HfNi2Ge (P6_3/mmc, No. 194) by PBEsol => ρ(300 K) 27.1 μΩ·cm
V4ZnAlN2 (P-6m2, No. 187) by r2SCAN => ρ(300 K) 34.4 μΩ·cm
BaSrAuZn (R3m, No. 160) by r2SCAN => ρ(300 K) 47.2 μΩ·cm
Zr2RuSi2 (P4/mbm, No. 127) by r2SCAN => ρ(300 K) 54.1 μΩ·cm